First-principles data

BaS (R3m); GGA-PBEsol; softest optical mode frequency at q = 0 (negative if unstable) 67.42 1/cm; average lattice thermal conductivity at 300 K 3.747 W/(m K); lattice thermal conductivity κ_⊥ (normal to c) at 300 K 3.790 W/(m K); c-axis component of the lattice thermal conductivity tensor at 300 K 3.660 W/(m K); κ_l,avg (300 K, no isotope scattering) 3.761 W/(m K)
RbSe (P-6m2); HSE06 hybrid DFT; calculated E_gap 1.72 eV
ordered MgSn0.5Si0.5O3 (R3); r2SCAN meta-GGA; B_0 178 GPa
PtHfSSe3 (P3m1); rVV10; softest optical mode frequency at q = 0 (negative if unstable) 23.25 1/cm